Simulation summary

compound & space group & case & functional & remark & result \\
\hline
FeMnNi$_2$(100) surface & I$\bar{4}$m2, No. 119 & d$_{slab}$ = 7.0 Å & PBEsol & not the ground state & mean distance to the closest neighbouring atom 2.422 Å; extent of the slab's atomic coordinates along the surface normal 5.495 Å; shortest interatomic contact 2.378 Å \\
rhombohedral GaLaO$_3$(11$\bar{2}$0) surface & - & d$_{slab}$ = 11.1 Å & PBEsol & - & mean distance to the closest neighbouring atom 2.025 Å; extent of the slab's atomic coordinates along the surface normal 10.20 Å; shortest interatomic contact 1.885 Å \\
HfSSe & R3m, No. 160 & 2D form, 2-layer & PBE+D3(BJ) & - & mean distance to the closest neighbouring atom 2.599 Å; z$_{max}$ − z$_{min}$ of the atomic positions 9.461 Å; average spacing between adjacent layers 6.216 Å \\
InN$_3$Sc$_2$(001) surface & Immm, No. 71 & d$_{slab}$ = 4.8 Å & PBE & - & mean distance to the closest neighbouring atom 2.250 Å; extent of the slab's atomic coordinates along the surface normal 3.282 Å; shortest interatomic contact 2.204 Å \\
scheelite-type BaO$_4$W(001) surface & - & d$_{slab}$ = 12.9 Å & PBE & - & mean distance to the closest neighbouring atom 1.966 Å; extent of the slab's atomic coordinates along the surface normal 11.54 Å; shortest interatomic contact 1.788 Å \\
AlGaNP(11$\bar{2}$0) surface & P3m1, No. 156 & d$_{slab}$ = 3.5 Å & PBEsol & - & mean distance to the closest neighbouring atom 1.919 Å; extent of the slab's atomic coordinates along the surface normal 2.752 Å; shortest interatomic contact 1.788 Å \\
C11b Al$_2$Fe(100) surface & - & d$_{slab}$ = 8.9 Å & PBEsol & doubtful & mean distance to the closest neighbouring atom 2.454 Å; extent of the slab's atomic coordinates along the surface normal 7.479 Å; shortest interatomic contact 2.397 Å \\
F$_3$MgNa(100) surface & Pnma, No. 62 & d$_{slab}$ = 8.2 Å & PBEsol & - & mean distance to the closest neighbouring atom 2.007 Å; extent of the slab's atomic coordinates along the surface normal 7.297 Å; shortest interatomic contact 1.887 Å \\
zhangpeishanite (BaClF) & - & (100)-oriented surface, d$_{slab}$ = 6.6 Å & PBE & - & mean distance to the closest neighbouring atom 2.761 Å; extent of the slab's atomic coordinates along the surface normal 4.812 Å; shortest interatomic contact 2.518 Å \\
α-NaO$_3$V(001) surface & - & d$_{slab}$ = 8.4 Å & PBE & - & mean distance to the closest neighbouring atom 1.823 Å; extent of the slab's atomic coordinates along the surface normal 6.920 Å; shortest interatomic contact 1.626 Å \\
FeRuScTa(110) surface & P4mm, No. 99 & d$_{slab}$ = 8.7 Å & PBEsol & - & mean distance to the closest neighbouring atom 2.548 Å; extent of the slab's atomic coordinates along the surface normal 6.968 Å; shortest interatomic contact 2.424 Å \\
ZrPtSn & F-43m & (110) surface, 11.3 Å film & r²SCAN & - & mean distance to the closest neighbouring atom 2.698 Å; extent of the slab's atomic coordinates along the surface normal 9.437 Å; shortest interatomic contact 2.597 Å \\